First-principles data

BEEF-vdW predicts that Pd2CuGe in Fm-3m has an elastic constant C44 of 53.41 GPa and a ν_VRH of 0.435.
MACE-MPA-0 (machine-learned potential) predicts that RbIrSbO6 in P312 has an elastic constant C44 of 6.98 GPa, a ν_VRH of 0.339, a polycrystalline longitudinal sound velocity of 3.322 km s⁻¹, a polycrystalline transverse sound velocity of 1.641 km s⁻¹ and a θD from elastic constants of 208.4 K.
PET-OMAD-S (machine-learned potential) predicts that In3Ga4P6As in R3m has an elastic constant C44 of 30.26 GPa, a ν_VRH of 0.285, an empirical-model Hv of 5.259 GPa, a polycrystalline longitudinal sound velocity of 5.011 km s⁻¹, a polycrystalline transverse sound velocity of 2.748 km s⁻¹ and a θD from elastic constants of 321.9 K.
GGA-PBEsol gives Ta4Ti3 in P6/mmm (remark: doubtful: the cell is unstable against strain in DFT) an elastic constant C44 of 17.51 GPa, a ν_VRH of 0.424, a polycrystalline longitudinal sound velocity of 4.010 km s⁻¹, a polycrystalline transverse sound velocity of 1.454 km s⁻¹ and a θD from elastic constants of 191.5 K.
Stillinger-Weber (force field) predicts that CdHgZn3Se5 in R3m has an elastic constant C44 of 21.90 GPa, a ν_VRH of 0.307, a polycrystalline longitudinal sound velocity of 3.997 km s⁻¹, a polycrystalline transverse sound velocity of 2.109 km s⁻¹ and a θD from elastic constants of 241.1 K.
SevenNet-0 (machine-learned potential) gives Zr4PtIn3 in P4/mmm an elastic constant C44 of 40.81 GPa, a ν_VRH of 0.397, a polycrystalline longitudinal sound velocity of 3.876 km s⁻¹, a polycrystalline transverse sound velocity of 1.605 km s⁻¹ and a θD from elastic constants of 194.7 K.
HSE predicts that VIr3Ga2 in P4/mmm (P = 5 GPa) has an elastic constant C44 of 137.0 GPa, a ν_VRH of 0.325, a polycrystalline longitudinal sound velocity of 5.341 km s⁻¹, a polycrystalline transverse sound velocity of 2.722 km s⁻¹ and a θD from elastic constants of 382.0 K.
SevenNet-l3i5 (machine-learned potential) gives Zn4SeSTe2 in I-4 an elastic constant C44 of 28.88 GPa, a ν_VRH of 0.334, a polycrystalline longitudinal sound velocity of 3.952 km s⁻¹, a polycrystalline transverse sound velocity of 1.972 km s⁻¹ and a θD from elastic constants of 223.9 K.
r²SCAN gives Cu3Au-type HfIr3 an elastic constant C44 of 223.2 GPa, a ν_VRH of 0.263, a polycrystalline longitudinal sound velocity of 5.067 km s⁻¹, a polycrystalline transverse sound velocity of 2.872 km s⁻¹ and a θD from elastic constants of 382.9 K.
SevenNet-l3i5 (machine-learned potential) gives Cu3Pt2Ni in P3m1 an elastic constant C44 of 51.56 GPa, a ν_VRH of 0.361, a polycrystalline longitudinal sound velocity of 4.740 km s⁻¹, a polycrystalline transverse sound velocity of 2.209 km s⁻¹ and a θD from elastic constants of 313.6 K.
SevenNet-0 (machine-learned potential) predicts that Ti2CoAl2 in R3m has an elastic constant C44 of 20.53 GPa, a ν_VRH of 0.453, a polycrystalline longitudinal sound velocity of 5.832 km s⁻¹, a polycrystalline transverse sound velocity of 1.704 km s⁻¹ and a θD from elastic constants of 232.6 K.
PET-MAD-S 1.6 (machine-learned potential) predicts that RaMgSbH in P3m1 has an elastic constant C44 of 19.07 GPa, a ν_VRH of 0.277, a polycrystalline longitudinal sound velocity of 3.254 km s⁻¹, a polycrystalline transverse sound velocity of 1.807 km s⁻¹ and a θD from elastic constants of 197.4 K.
PET-OMat-S (machine-learned potential) gives CoAgBi6 in R-3 an elastic constant C44 of 14.15 GPa, a ν_VRH of 0.434, a polycrystalline longitudinal sound velocity of 2.430 km s⁻¹, a polycrystalline transverse sound velocity of 0.832 km s⁻¹ and a θD from elastic constants of 92.29 K.
GFN1-xTB (tight binding) predicts that hexagonal diamond Si has an elastic constant C44 of 34.63 GPa, a ν_VRH of 0.272, an empirical-model Hv of 6.741 GPa, a polycrystalline longitudinal sound velocity of 8.201 km s⁻¹, a polycrystalline transverse sound velocity of 4.592 km s⁻¹ and a θD from elastic constants of 542.8 K. Experiment gives Si (Fd-3m) a longitudinal speed of sound of 8.95 km/s (298 K, isotropic average from elastic moduli). Experiment gives Si (cubic, Fd-3m) a Poisson's ratio of 0.28, a Knoop hardness of 1150 kgf/mm² (298 K) and a transverse speed of sound of 5.3 km/s. Experiment gives Si (diamond, Fd-3m) a Debye temperature of 658 K.
MACE-MPA-0 (machine-learned potential) gives InRuNi2C in P4/mmm an elastic constant C44 of 46.15 GPa, a ν_VRH of 0.339, a polycrystalline longitudinal sound velocity of 5.269 km s⁻¹, a polycrystalline transverse sound velocity of 2.599 km s⁻¹ and a θD from elastic constants of 375.4 K.
GGA-PBEsol predicts that Sr2Au2PAs in P-6m2 has an elastic constant C44 of 31.64 GPa, a ν_VRH of 0.256, a polycrystalline longitudinal sound velocity of 3.888 km s⁻¹, a polycrystalline transverse sound velocity of 2.226 km s⁻¹ and a θD from elastic constants of 257.7 K.
PET-OMat-S (machine-learned potential) gives Ca2TiBiSe6 in R-3 an elastic constant C44 of 16.29 GPa, a ν_VRH of 0.355, a polycrystalline longitudinal sound velocity of 3.623 km s⁻¹, a polycrystalline transverse sound velocity of 1.716 km s⁻¹ and a θD from elastic constants of 189.7 K.
PET-OMat-S (machine-learned potential) gives SnTe3 in P4/nmm an elastic constant C44 of 5.20 GPa and a ν_VRH of 0.375.
HSE predicts that Mn2Ti2CSi2 in I4/mmm (remark: doubtful) has an elastic constant C44 of 51.30 GPa, a ν_VRH of 0.234, a polycrystalline longitudinal sound velocity of 7.100 km s⁻¹, a polycrystalline transverse sound velocity of 4.182 km s⁻¹ and a θD from elastic constants of 572.7 K.
EAM (force field) predicts that MoAg4 in I4/m has an elastic constant C44 of 50.27 GPa, a ν_VRH of 0.357, a polycrystalline longitudinal sound velocity of 3.804 km s⁻¹, a polycrystalline transverse sound velocity of 1.795 km s⁻¹ and a θD from elastic constants of 233.0 K.
PET-OMat-S (machine-learned potential) predicts that V3Hf3GeSi2 in P-62m has an elastic constant C44 of 55.90 GPa, a ν_VRH of 0.343, a polycrystalline longitudinal sound velocity of 4.860 km s⁻¹, a polycrystalline transverse sound velocity of 2.374 km s⁻¹ and a θD from elastic constants of 309.9 K.
PET-OMat-S+D3(BJ) (machine-learned potential) predicts that Sc5YN6 in P4/mmm has an elastic constant C44 of 151.2 GPa, a ν_VRH of 0.188, a polycrystalline longitudinal sound velocity of 9.192 km s⁻¹, a polycrystalline transverse sound velocity of 5.696 km s⁻¹ and a θD from elastic constants of 821.2 K.
PET-OMat-S (machine-learned potential) predicts that In3NP2 in P3m1 has an elastic constant C44 of 28.48 GPa, a ν_VRH of 0.299, an empirical-model Hv of 4.794 GPa, a polycrystalline longitudinal sound velocity of 4.664 km s⁻¹, a polycrystalline transverse sound velocity of 2.496 km s⁻¹ and a θD from elastic constants of 292.5 K.
PET-OMAD-S (machine-learned potential) gives Sr4N2HCl in R-3m an elastic constant C44 of 32.56 GPa, a ν_VRH of 0.215, a polycrystalline longitudinal sound velocity of 4.879 km s⁻¹, a polycrystalline transverse sound velocity of 2.941 km s⁻¹ and a θD from elastic constants of 352.4 K.
GGA-PBEsol gives TaFe4Hg in F-43m an elastic constant C44 of 109.6 GPa, a maximum local spin moment of 1.730 μ_B, a ν_VRH of 0.294, a polycrystalline longitudinal sound velocity of 5.141 km s⁻¹, a polycrystalline transverse sound velocity of 2.774 km s⁻¹ and a θD from elastic constants of 393.5 K.
PET-MAD-S 1.6 (machine-learned potential) predicts that Ta4B3P in R-3m has an elastic constant C44 of 174.2 GPa, a ν_VRH of 0.231, a polycrystalline longitudinal sound velocity of 5.741 km s⁻¹, a polycrystalline transverse sound velocity of 3.394 km s⁻¹ and a θD from elastic constants of 474.8 K.
PET-OMat-S (machine-learned potential) gives KSc2I6 in P-31m an elastic constant C44 of 3.85 GPa, a ν_VRH of 0.269, a polycrystalline longitudinal sound velocity of 2.161 km s⁻¹, a polycrystalline transverse sound velocity of 1.215 km s⁻¹ and a θD from elastic constants of 113.8 K.
PET-MAD-S 1.6 (machine-learned potential) gives Pb2SnS2Te in P3m1 an elastic constant C44 of 38.02 GPa, a ν_VRH of 0.291, a polycrystalline longitudinal sound velocity of 3.401 km s⁻¹, a polycrystalline transverse sound velocity of 1.847 km s⁻¹ and a θD from elastic constants of 200.4 K.
SevenNet-l3i5 (machine-learned potential) predicts that YScAl2N4 in R3m has an elastic constant C44 of 108.0 GPa, a ν_VRH of 0.298, a polycrystalline longitudinal sound velocity of 8.149 km s⁻¹, a polycrystalline transverse sound velocity of 4.370 km s⁻¹ and a θD from elastic constants of 659.0 K.
MACE-MPA-0 (machine-learned potential) predicts that RhCo2Ir9 in P4/mmm has an elastic constant C44 of 234.0 GPa, a ν_VRH of 0.264, a polycrystalline longitudinal sound velocity of 5.695 km s⁻¹, a polycrystalline transverse sound velocity of 3.224 km s⁻¹ and a θD from elastic constants of 443.6 K.
PET-OMAD-S (machine-learned potential) gives K2InH5 in P4/mmm an elastic constant C44 of 9.10 GPa, a ν_VRH of 0.243, a polycrystalline longitudinal sound velocity of 3.518 km s⁻¹, a polycrystalline transverse sound velocity of 2.051 km s⁻¹ and a θD from elastic constants of 262.5 K.
PET-MAD-S 1.6 (machine-learned potential) gives Pt3AuAs8 in R-3 an elastic constant C44 of 78.83 GPa, a ν_VRH of 0.253, a polycrystalline longitudinal sound velocity of 4.550 km s⁻¹, a polycrystalline transverse sound velocity of 2.617 km s⁻¹ and a θD from elastic constants of 325.9 K.